DFT-r2SCAN predicts that an O atom (bonded to 1 In, 1 Ga and 1 Zn; 2.74 Å from the defect) at an O vacancy holding one H (charge +1; as H on metal; the missing O was bonded to 1 In, 1 Ga and 1 Zn; nearest metals Ga at 2.0 Å, Zn at 2.0 Å, In at 2.5 Å, Zn at 3.2 Å and In at 3.4 Å) in InGaZnO4 in the amorphous state (remark: not checked against measurements; a learned potential made the glass; without the cell's charged background, about 0.2 eV higher per unit of positive charge; with the core hole its sign may differ) has an initial-state ΔBE(O 1s) vs. the O mean in the defect-free film of 0.08 eV and an initial-state O 1s core-level binding energy shift relative to the same atom in the defect-free structure of 0.20 eV.